Simulation summary

Within PET-MAD-S 1.6 (machine-learned potential), ordered In₀.₈Al₀.₂P₀.₆Sb₀.₂As₀.₂ [Cc, no. 9] (P1 site ordering, fraction of unlike pairs = 100%) is found to have a shear modulus (Hill average) of 29.14 GPa, a Young's modulus (Hill average) of 75.24 GPa, a highest zone-centre vibration of the computed cell of 360.9 cm⁻¹, an energy relative to the Cm order of 2.119 meV/atom, a Poisson's ratio (Hill average) of 0.291 and a Vickers hardness (empirical estimate) of 4.401 GPa.
Within EAM (force field), Pt5Cu [P-6m2] is found to have a shear modulus (Hill average) of 55.26 GPa, a Young's modulus (Hill average) of 153.4 GPa, an elastic constant C11 of 360.0 GPa, an elastic constant C12 of 231.1 GPa, an elastic constant C13 of 167.4 GPa and an elastic constant C33 of 264.2 GPa.
Nb₈Rh [Fmmm, no. 69] was studied in MACE-MPA-0 (machine-learned potential), where its shear modulus (Hill average) equals 36.31 GPa, its Young's modulus (Hill average) equals 102.7 GPa, its Poisson's ratio (Hill average) equals 0.414, its longitudinal speed of sound in a polycrystal equals 5.286 km/s, its transverse speed of sound in a polycrystal equals 2.028 km/s and its elastic Debye temperature equals 262.9 K.
TiZnCd₂ [P4/mmm, no. 123] was studied in HSE03 (remark: doubtful: differences from other cells or methods may come from unequal k-meshes, smearings or other settings), where its shear modulus (Hill average) equals 20.52 GPa, its Young's modulus (Hill average) equals 57.05 GPa, its elastic constant C11 equals 98.58 GPa, its elastic constant C12 equals 98.00 GPa, its elastic constant C13 equals 65.93 GPa and its elastic constant C33 equals 122.5 GPa.
Within r²SCAN+rVV10, MoOF₄ [C2/c, no. 15] is found to have a shear modulus (Hill average) of 8.72 GPa, a Young's modulus (Hill average) of 22.27 GPa and a Poisson's ratio (Hill average) of 0.278.
Within PET-OMat-S (machine-learned potential), Al₇N₅P₂ [R3m, no. 160] is found to have a shear modulus (Hill average) of 76.37 GPa, a Young's modulus (Hill average) of 192.7 GPa, an elastic constant C11 of 226.0 GPa, an elastic constant C12 of 66.78 GPa, an elastic constant C13 of 79.67 GPa and an elastic constant C33 of 328.7 GPa.
Within GFN1-xTB (tight binding), SnPb₃Se₂Te₂ [Cmmm, no. 65] is found to have a shear modulus (Hill average) of 49.92 GPa, a Young's modulus (Hill average) of 127.9 GPa, a Poisson's ratio (Hill average) of 0.281, a longitudinal speed of sound in a polycrystal of 4.299 km/s, a transverse speed of sound in a polycrystal of 2.373 km/s and an elastic Debye temperature of 262.4 K.
Al₇As₃P₄ [R3m, no. 160] was studied in SevenNet-l3i5 (machine-learned potential), where its shear modulus (Hill average) equals 36.58 GPa, its Young's modulus (Hill average) equals 94.76 GPa, its elastic constant C11 equals 134.6 GPa, its elastic constant C12 equals 53.58 GPa, its elastic constant C13 equals 42.81 GPa and its elastic constant C33 equals 146.1 GPa.
SrCa₂In₂As₄ [P1, no. 1] (ordered, space group P1) was studied in PET-OMAD-S (machine-learned potential), where its shear modulus (Hill average) equals 20.56 GPa, its Young's modulus (Hill average) equals 50.72 GPa, its highest zone-centre vibration of the computed cell equals 225.6 cm⁻¹, its energy relative to the C2/m order equals -1.989 meV/atom, its Poisson's ratio (Hill average) equals 0.233 and its longitudinal speed of sound in a polycrystal equals 3.590 km/s.
Within MACE-MPA-0 (machine-learned potential), Ru2Co3PtAl2 [Pmmm] is found to have a shear modulus (Hill average) of 67.69 GPa, a Young's modulus (Hill average) of 181.6 GPa, a Poisson's ratio (Hill average) of 0.341, a longitudinal speed of sound in a polycrystal of 5.277 km/s, a transverse speed of sound in a polycrystal of 2.590 km/s and an elastic Debye temperature of 369.0 K.
Within DFT-LDA, BaBiPO₆ [P312, no. 149] is found to have a shear modulus (Hill average) of 41.45 GPa, a Young's modulus (Hill average) of 110.2 GPa, an elastic constant C11 of 211.8 GPa, an elastic constant C12 of 118.8 GPa and an elastic constant C13 of 61.44 GPa.
Within MACE-MPA-0 (machine-learned potential), TaAu₅ [Cmmm, no. 65] (remark: doubtful: it relaxed to a cell whose proportions differ from the given one's by over 8%) is found to have a shear modulus (Hill average) of 27.81 GPa, a Young's modulus (Hill average) of 78.60 GPa, a Poisson's ratio (Hill average) of 0.413, a longitudinal speed of sound in a polycrystal of 3.232 km/s, a transverse speed of sound in a polycrystal of 1.244 km/s and an elastic Debye temperature of 160.4 K.